Q: What does DFT-PBEsol give for Au3AgIn5 [I-4m2] (remark: doubtful: two programs disagree under PBEsol)?
A: The refractive index at 193 nm is 0.790.

Task: estimate the DFT-r2SCAN result for Y2Co4In3 [P-3m1].
Answer: net magnetic moment 0.4 μB/atom